Computed values

According to r2SCAN+U, Sr2MnHfO6 (space group P4/mmm) has a mean Sr Bader volume of 16.1 Å³, a mean Mn Bader volume of 6.9 Å³, a mean Hf Bader volume of 9.2 Å³ and a mean O Bader volume of 12.9 Å³. At the r2SCAN level, HfTa2Ga2 (space group P4/mbm) shows a mean Hf Bader volume of 15.4 Å³, a mean Ta Bader volume of 18.0 Å³ and a mean Ga Bader volume of 17.3 Å³. At the r2SCAN+U level, Ba₂Co(SeO₃)₂Cl₂ (space group Pnnm) shows a mean Ba Bader volume of 24.2 Å³, a mean Co Bader volume of 9.8 Å³, a mean Se Bader volume of 15.8 Å³, a mean Cl Bader volume of 28.4 Å³ and a mean O Bader volume of 14.3 Å³. According to r2SCAN, TiNbMnFe (space group F-43m) has a mean Ti Bader volume of 9.5 Å³, a mean Nb Bader volume of 14.2 Å³, a mean Mn Bader volume of 14.7 Å³ and a mean Fe Bader volume of 15.5 Å³. At the r2SCAN level, BaSrMgZn (space group P4mm) shows a mean Ba Bader volume of 33.4 Å³, a mean Sr Bader volume of 24.0 Å³, a mean Mg Bader volume of 44.1 Å³ and a mean Zn Bader volume of 38.8 Å³. At the r2SCAN+U level, CuIrAsO6 (space group C2/c) shows a mean Cu Bader volume of 9.6 Å³, a mean Ir Bader volume of 11.4 Å³, a mean As Bader volume of 6.0 Å³ and a mean O Bader volume of 11.2 Å³. At the r2SCAN level, Sc₆FeSb₂ (space group P-62m) shows a mean Sc Bader volume of 14.0 Å³, a mean Fe Bader volume of 37.1 Å³ and a mean Sb Bader volume of 39.3 Å³. According to r2SCAN, Rb₂LiLuF₆ (space group Fm-3m) has a mean Rb Bader volume of 23.1 Å³, a mean Li Bader volume of 3.2 Å³, a mean Lu Bader volume of 11.4 Å³ and a mean F Bader volume of 15.1 Å³. According to r2SCAN+U, MgInNpCl₆ (space group P-31c) has a mean Mg Bader volume of 5.6 Å³, a mean In Bader volume of 33.2 Å³, a mean Np Bader volume of 21.7 Å³ and a mean Cl Bader volume of 35.0 Å³. According to r2SCAN, Ti₂Te₃ (space group C2/m) has a mean Ti Bader volume of 11.8 Å³ and a mean Te Bader volume of 34.9 Å³. At the r2SCAN+rVV10 level, NaTl₂PaSe₄ (space group P2/m) shows a mean Na Bader volume of 9.3 Å³, a mean Tl Bader volume of 30.9 Å³, a mean Pa Bader volume of 20.4 Å³ and a mean Se Bader volume of 34.6 Å³. At the r2SCAN level, Er₄Co₃Ga₁₆ (space group P4/mmm) shows a mean Er Bader volume of 15.4 Å³, a mean Co Bader volume of 14.1 Å³ and a mean Ga Bader volume of 17.6 Å³.